DFT results

Crystal & Space group & System & Method & E$_{surf}$ [J/m²] \\
\hline
MnCo$_4$Ge$_6$(1 1 2) surface & I$\bar{4}$2m & - & r²SCAN & 1.32 \\
Mn3Pd7 & C2/m & (010) surface & r²SCAN & 1.70 \\
MgFePt6 & P4/mmm & (113) surface & r²SCAN & 1.95 \\
ZrNiZn$_4$(0 0 1) surface & Pmma & spin polarization neglected & r²SCAN & 1.52 \\
LiMgH3 & R3c & (10-10) surface & r²SCAN & 0.67 \\
Ca$_8$As$_5$Br(1 3 0) surface & I$\bar{4}$ & - & r²SCAN & 0.74 \\
ZrCrMn(1 0 $\bar{1}$) surface & Pm & - & r²SCAN & 2.02 \\
CaSc2Te4 & P2/m & (111) surface & r²SCAN+rVV10 & 0.44 \\
AgCu$_2$SbTe$_4$(1 1 0) surface & I$\bar{4}$ & - & r²SCAN+rVV10 & 0.41 \\
Y$_3$Ni$_3$Ga$_8$(1 0 0) surface & Cm & spin polarization neglected & r²SCAN & 1.26 \\
V3N2 & Pmn21 & (012) surface & r²SCAN & 2.64 \\
C$_{12}$TeF$_{10}$(0 1 0) surface & P2$_1$ & - & r²SCAN+D4 & 0.12 \\
Sr3V2O8 & R-3m & (0001) surface & r²SCAN+rVV10 & 0.96 \\
Mn3Pt & P63/mmc & (20-21) surface & r²SCAN & 1.76 \\
Ca4Ni3C5 & C2/m & (201) surface, no spin & r²SCAN & 1.13 \\
pyrochlore-type La$_2$Zr$_2$O$_7$(1 1 0) surface & - & - & r²SCAN & 1.34 \\